the reaction Rh(CH3C(O)CHC(CH2)O)(C2H4)2* → Rh(C2H4)2* + CH3C(O)CHC(CH2)O* on Rh(111) was studied in rev-vdW-DF2, where its Rh–O distance in the transition state, breaking bond equals 2.47 angstrom, its transition-state imaginary-mode wavenumber with immobile slab atoms, sign dropped equals 25 cm⁻¹, its q$_{Bader}$(ads) at the TS equals -0.50 e and its zero-point energy correction to the forward activation energy equals -0.03 eV.